Simulation summary

ordered Si0.5Ge0.25Sn0.25 (#156), P-on-Ge substitution, substitution level 1/9 | PBEsol | density of states N(E) averaged over approximately E_F ± 0.4 eV: 0.177 states/eV per atom
ordered MoS0.25Se1.25Te0.5 (#6), neutral Se antisite on the Te site (site 2 of 2), calculated in a cell of 24 atoms | PBE+D3(BJ) | computed width of the largest electronic gap close to E_F: 0.560 eV | computed E_gap (HOMO-LUMO): 0.560 eV
ZrSnSi2SO7 (Cm) | r2SCAN | mean nearest-neighbour (NN) distance of tin for a coordination number of 7: 2.255 Å
Cd2ZnSeTe2 (P3m1), (11-20) surface, 6.6 Å film | PBEsol | electron affinity χ: 3.85 eV